{"formula": "Pd4Te3SeI8", "sg": "Cm", "xc": "rev-vdW-DF2", "enthalpy of mixing ΔH_mix from the P21/m end members PdTeI2 and PdSeI2 [meV atom⁻¹]": -2.316}